{"formula": "free-standing HfO₂ slab (parent phase: polar orthorhombic Pca21, orientation: (011), cation layers: 8)", "case": "polar c direction, ε_∥ = +1.5% (biaxial), each 38 Å² cell carrying 1 extra OH⁻ on its positive surface and 1 extra H⁺ on its negative surface", "xc": "r2SCAN+rVV10", "remark": "the same calculation in HSE06 missed its lab check; sensitive to the arrangement of H; the k-mesh can miss a band edge", "ionisation energy (from the bulk band edge, polarization's positive face) [eV]": 7.55, "ionisation energy (from the bulk band edge, polarization's negative face) [eV]": 5.98}
{"formula": "gas-phase dissociation MoCl3(OMe) → MoCl3 + OCH3", "xc": "r2SCAN-D4//ωB97X-D3(BJ)", "remark": "not checked against measurements", "bond dissociation energy at 0 K [eV]": 3.32}
{"formula": "Ti(NH)F₄(ads) → Ti(NH)F₃(ads) + F(ads) on TiN(100) with mixed N/Ti termination", "xc": "optB88-vdW//rev-vdW-DF2", "remark": "the same calculation in rev-vdW-DF2 missed its lab check", "activation barrier from the adsorbed reactant [eV]": 1.20}
{"formula": "gas-phase dissociative electron attachment e⁻ + SiMe2Cl2 → SiMeCl2⁻ + CH3", "xc": "ωB97M-V//ωB97X-D3(BJ)", "remark": "not checked against measurements", "thermochemical threshold energy at 0 K [eV]": 1.77}
{"formula": "Cu₂O(100) with bridging OH at an areal density of 5.6/nm², standing in for copper's native oxide", "case": "acetylacetone (enol) adsorbed, 1.43 nm² slab cell, gas phase at 10 Pa", "xc": "transition-state theory on HSE06-D3(BJ)//r2SCAN+rVV10", "remark": "not checked against measurements", "log10 of the equilibrium fractional coverage by the intact molecule, ignoring reactions (250 °C)": -5.6}
{"formula": "regular Ge-O bond near the interface of GeO2 on Ge(001)", "case": "1.4 Å into the amorphous GeO2 from interface 1, total charge 0, reaction: Ge-O + HF → Ge-F + H-O", "xc": "r²SCAN", "remark": "one path at one site in one model; may include a change elsewhere in the stack; the bonds that change differ from those named; more than one step, with one saddle converged; not checked against measurements", "energy of the transition state relative to the neutral site alone and HF in the gas [eV]": 0.20}
{"formula": "gas-phase dissociation Zr(OiPr)3⁻ → Zr(OiPr)2 + OiPr⁻", "xc": "ωB97M-V//ωB97X-D3(BJ)", "remark": "not checked against measurements; a ground state's spin is unsure; spin-contaminated", "dissociation energy at 0 K [eV]": 3.74}
{"formula": "perovskite SrTiO3 with 1 Cd for Sr in 4 formula units", "case": "stress-free, space group Cm", "xc": "r2SCAN+rVV10", "remark": "not checked against measurements", "largest displacement of O from its ideal site [Å]": 0.46}
{"formula": "amorphous mixed oxide of indium, gallium and zinc in the atomic proportions 1:3:6", "case": "O atom (bonded to 4 Zn at 1.90 to 2.03 Å), defect-free quenched configuration #4", "xc": "LAK on r2SCAN geometries", "remark": "such values missed their lab check; a learned potential made the glass", "quadrupole coupling C_Q of ¹⁷O [MHz]": -2.35}
{"formula": "Zn and Si co-doped wurtzite Al₀.₇₅Sc₀.₂₅N (2.08% and 2.08% of cation sites, respectively)", "case": "zero external stress, single Al₃₄Sc₁₂SiZnN₄₈ SQS cell, lowest-lying free (unconstrained) switching path found, 48-f.u. cell", "xc": "HSE06 on r2SCAN+rVV10 geometries", "remark": "not checked against measurements", "switching barrier [meV per formula unit]": 71.5}
{"formula": "short-circuited SrRuO₃/PbTiO₃/SrRuO₃ (001) capacitor with a tetragonal P4mm film and RuO₂-terminated electrodes", "case": "film: 21 cation layers, termination: PbO, electrodes: SrRuO₃ (cubic perovskite) strained to the film, model: abrupt single-domain", "xc": "r2SCAN+rVV10", "remark": "not checked against measurements", "lower principal strain of the electrode to fit the film (positive if tensile) [%]": -1.0, "higher principal strain of the electrode to fit the film (positive if tensile) [%]": -1.0}
{"formula": "Al(111) surface carrying 3.6 adsorbed oxygen atoms per nm², with no termination before adsorption", "case": "0.83 nm² slab cell", "xc": "r2SCAN+rVV10", "mean Bader charge before the modification (surface Al bonded to 1 O of the added atoms) [e]": 0.01, "mean Bader charge after the modification (surface Al bonded to 1 O of the added atoms) [e]": 0.68, "mean length of the intact back bonds to Al before the modification (surface Al bonded to 1 O of the added atoms) [Å]": 2.833, "mean length of the intact back bonds to Al after the modification (surface Al bonded to 1 O of the added atoms) [Å]": 2.835}
{"formula": "cubic aluminum antimonide", "case": "Mo at an interstitial site (Moᵢ), μ_i = μ_i(pure element) for every species", "xc": "HSE06", "remark": "a lower state may be missing; a hybrid suits this metal reservoir poorly; not checked against measurements", "formation energy with Fermi level in mid gap [eV]": 2.61, "most stable charge with Fermi level in mid gap [e]": 0.00, "formation energy with Fermi level at valence band top (charge +2) [eV]": 2.01, "formation energy with Fermi level at valence band top (charge +1) [eV]": 2.08, "formation energy with Fermi level at valence band top (charge 0) [eV]": 2.61}
{"formula": "γ-Al₄Cu₉", "xc": "optB88-vdW//rev-vdW-DF2", "remark": "not checked against measurements", "harmonic free energy of formation at 200 °C [eV/atom]": -0.207, "harmonic free energy of formation at 300 °C [eV/atom]": -0.208, "harmonic free energy of formation at 400 °C [eV/atom]": -0.208}
{"formula": "third transition state in the aqueous cleavage of the Zr-O bond of Zr(OH)2F-OZr(OH)3 (a cluster model of ZrO2) by HF with H3O⁺", "case": "3 further explicit waters, etchant at 1 mol/L, its parts already together, a path on which the metal first binds the new group; at this point: 2 H transfers", "xc": "ωB97M-V/SMD//B3LYP-D4", "Zr-O Wiberg bond order (bond to the leaving group)": 0.33, "intrinsic atomic orbital charge on the central Zr [e]": 1.84, "intrinsic atomic orbital charge on the leaving O [e]": -0.77}
{"formula": "HNEtMe adsorbed on bare NiSi(010), in the setting Pnma, whose b is the shortest axis", "case": "non-dissociative adsorption, θ = 0.89 nm⁻²", "xc": "r2SCAN+rVV10", "remark": "the thin slab distorts; the surface is metastable, as it has a lower form", "shortest bond from adsorbate N to surface Si [Å]": 1.95, "largest change in C-N bond length on adsorption [Å]": 0.041, "largest change in C-H bond length on adsorption [Å]": -0.014, "largest change in N-H bond length on adsorption [Å]": 0.014}
{"formula": "isolated Y atom on free-standing monolayer 1H-MoS₂ with one ring bounded by three vacant S columns", "xc": "RPBE on r2SCAN+rVV10 geometries", "remark": "not checked against measurements; leaving the opening costs more", "barrier to pass through the sheet from where it lands [eV]": 3.44}
{"formula": "amorphous SiO₂ surface with 1.4 free OH/nm²", "case": "etch step (*O)3Si(OH) + HCl(g) → (*O)2SiCl(OH) + *OH (HCl breaking the Si-O back bond), surface Si with pre-reaction bonds to O of 1.62, 1.64, 1.64 and 1.66 Å, of which the 1.66 Å one breaks, lateral cell area 1.45 nm²", "xc": "transition-state theory on HSE06-D3(BJ)//r2SCAN+rVV10 with a ωB97M-V cluster correction", "remark": "r2SCAN+rVV10 missed its lab check on barriers; one patch of a glass that a learned potential made; one site of one small amorphous model; other bonds change too; the surface is metastable, as it has a lower form", "log10 of the rate of crossing the barrier in s⁻¹ (from the gas at 1 Torr, per free site, 25 °C)": -13.2, "log10 of the rate of crossing the barrier in s⁻¹ (from the gas at 1 Torr, per free site, 250 °C)": -6.7, "log10 of the rate of crossing the barrier in s⁻¹ (from the gas at 1 Torr, per free site, 600 °C)": -3.2, "log10 of the rate constant of crossing the barrier in s⁻¹ (from the adsorbed state, 25 °C)": -9.5, "log10 of the rate constant of crossing the barrier in s⁻¹ (from the adsorbed state, 250 °C)": -0.3, "log10 of the rate constant of crossing the barrier in s⁻¹ (from the adsorbed state, 600 °C)": 4.6}
{"formula": "pristine ruthenium (0001) substrate", "case": "C atom (in C6H6N; bonded to N and 2 C) of the adsorbed product of the step aniline → NHPh* + H* (aniline dissociates at a bond to H), 0.99 nm⁻² coverage", "xc": "RPBE ΔSCF on r2SCAN+rVV10 geometries", "remark": "its lab check passed, but had no case like this; the product may have lower forms", "core-level C 1s binding energy (from the Fermi level, calibrated to one measured line) [eV]": 285.41}
{"formula": "the reaction MoNI* → MoN* + I* on Mo/N-terminated β-Mo2N(001)", "xc": "optB88-vdW//rev-vdW-DF2", "remark": "the same calculation in rev-vdW-DF2 missed its lab check", "activation barrier from the adsorbed reactant [eV]": 0.23}
{"formula": "appearance of I⁺ from gaseous SiOI₂ under electron impact (co-products: SiOI + 2 e⁻)", "xc": "B2GP-PLYP-D3(BJ)//ωB97X-D3(BJ)", "remark": "not checked against measurements", "thermochemical threshold energy at 0 K [eV]": 12.97}
{"formula": "gas-phase dissociative ionization e⁻ + SiH3(CH2tBu) → SiH2(CH2tBu) + H⁺ + 2 e⁻", "xc": "CCSD(T)//ωB97X-D3(BJ)", "remark": "not checked against measurements", "thermochemical threshold energy at 0 K [eV]": 17.52}
{"formula": "gas-phase dissociation CoCp(C2H4)⁻ → CoCp⁻ + C2H4", "xc": "ωB97M-V//ωB97X-D3(BJ)", "remark": "not checked against measurements; a structure keeps a stray imaginary mode", "dissociation energy at 0 K [eV]": 1.54}
{"formula": "α-gallium nitride", "case": "Ru substitutional on Ga (Ru_Ga), ground-state structure at each charge state q", "xc": "HSE06", "remark": "not checked against measurements", "transition level above the valence band top at a hydrostatic volume change of -1.5% (+1/0) [eV]": 2.457, "transition level above the valence band top at a hydrostatic volume change of +1.5% (+1/0) [eV]": 2.429, "transition level above the valence band top at -2% biaxial strain in the (001) plane (+1/0) [eV]": 2.479, "transition level above the valence band top at +2% biaxial strain in the (001) plane (+1/0) [eV]": 2.258, "transition level above the valence band top at -1% strain under uniaxial stress along [100] in the most favourable orientation (+1/0) [eV]": 2.379, "transition level above the valence band top at +1% strain under uniaxial stress along [100] in the most favourable orientation (+1/0) [eV]": 2.358}